Computed values

compound & space group & method & energy separation between the two highest valence bands [eV] \\
\hline
C6H8ClNO2 & P-1, No. 2 & r²SCAN+rVV10 & 0.45 \\
K3HCl2 & Immm & r²SCAN+rVV10 & 2.21 \\
RbAgS & P6_3/mmc, No. 194 & r²SCAN+rVV10 & 0.00 \\
LiAgSr2Br6 & R3, No. 146 & r²SCAN+rVV10 & 0.00 \\
Rb2ScF5 & C2/m, No. 12 & r2SCAN & 0.00 \\
PdSO4 & C2/c, No. 15 & r2SCAN & 0.06 \\
Na3ScAl2Se6 & C2/m, No. 12 & r2SCAN & 0.00 \\
Rb2CaThTe4 & P2/m, No. 10 & r²SCAN+rVV10 & 0.01 \\
RbSeH·H2O & Cmc21 & r²SCAN+rVV10 & 0.32 \\
Fr2CeAg2Te4 & C2/m, No. 12 & r²SCAN+rVV10 & 0.23 \\
LaScS3 & Pnma & r2SCAN & 0.06 \\
Rb2Cd2Po2S & C2/m, No. 12 & r²SCAN+rVV10 & 0.04 \\
HAsTeO5 & P2_1/c, No. 14 & r²SCAN+rVV10 & 0.00 \\
AgInTeS & Cc, No. 9 & r²SCAN+rVV10 & 0.13 \\
Hg2GeSe4 & I-4 & r²SCAN+rVV10 & 0.00 \\
CsSr2PaO5 & Immm, No. 71 & r2SCAN & 0.00 \\
orthorhombic CaTiO3 & Pnma, No. 62 & r2SCAN & 0.00 \\
Rb2Tl2S3 & C2/m, No. 12 & r²SCAN+rVV10 & 1.02 \\
RbAcPdO3 & C2/m, No. 12 & r2SCAN & 0.22 \\
K2Ge(OH)6 & R-3 & r2SCAN & 0.00 \\
Ra3In2O5Cl2 & I4/mmm & r2SCAN & 0.00 \\
C14H14ClNO5 & P21 & r²SCAN+rVV10 & 0.53 \\
HgScF5 & Immm, No. 71 & r²SCAN+rVV10 & 0.95 \\
ZnBeTe2 & Pmc2_1, No. 26 & r²SCAN+rVV10 & 0.04 \\